Formula; Symmetry; System; measured; Method; Result
LiTcN2; #194; temperature: 300; -; DFT-r2SCAN; "highest principal lattice thermal conductivity (LTC) at 300 K from an r2SCAN phonon BTE calculation 61.72 W/(m K); lowest directional κ_L at 300 K (r2SCAN) 6.91 W/(m K); ratio of the largest to the smallest principal lattice thermal conductivity at 300 K calculated with r2SCAN 8.9; directionally averaged lattice thermal conductivity κ_l at 300 K for a monoisotopic composition (Peierls–Boltzmann equation, r2SCAN) 44.23 W/(m K); mode-averaged phonon linewidth normalized by frequency at 300 K with the r2SCAN meta-GGA 1.2 %; relative coherence contribution to the lattice thermal conductivity at 300 K (BTE, r2SCAN) 0.0 %"
α-magnesium orthogermanate; -; -; Mg2GeO4 (spinel, Fd-3m): optical gap 5.1 eV (film, spectroscopic ellipsometry); DFT-r2SCAN; calculated min. direct gap 4.36 eV
KPt2Al2; #139; -; -; r²SCAN+rVV10; "density 8.23 g/cm3; formation energy with respect to competing phases 228 meV atom⁻¹; cohesive energy 4.78 eV/atom; density of states at the Fermi level 0.39 per eV per atom"
Tl2ZnF4; I4/mmm; -; -; DD-r²SCANH with spin-orbit coupling; calculated band gap 5.87 eV
TlSbAs4S2; #7; -; -; DFT-HSE06; calculated band gap 1.27 eV
RbPbF3 (rubidium lead trifluoride); #160; -; -; DFT-HSE06; calculated min. direct gap 4.93 eV
CsLuZnTe3; #63; -; -; mBJ; calculated minimum direct gap minus fundamental gap with the modified Becke–Johnson potential 0.02 eV
BiInO3 (bismuth indate); #161; -; -; DFT-r2SCAN; "electron DOS mass 2.49 m_e; smallest principal value of the conduction-band effective mass tensor 0.80 m_e; maximum directional electron effective mass 1.42 m_e; interband spacing to the next-higher band at the electron band edge 1.03 eV; hole density-of-states effective mass 12.60 m_e; effective hole mass m_h* along the direction of smallest mass 2.79 m_e"
thortveitite-type indium digermanate; #12; -; -; r²SCAN+rVV10; E_form -1.89 eV/atom
Cs4AgCl3; #123; -; -; r²SCAN+rVV10; mean atomic volume 35.7 Å³ per atom
LiMgAg; #107; -; -; DFT-PBEsol; "density 4.49 g/cm3; density of states at the Fermi level 0.35 per eV per atom"
Th2Ir3Al9; #63; -; -; r²SCAN, quasi-harmonic to first order; "average linear CTE at 300 K (r2SCAN) 8.0 ppm/K; linear thermal expansivity α averaged from 300 K to 1000 K using the r2SCAN meta-GGA 8.7 ppm/K; Grüneisen γ (300 K, r²SCAN) 1.61; thermal pressure coefficient αK_T at 300 K calculated with r²SCAN 3.46 MPa/K"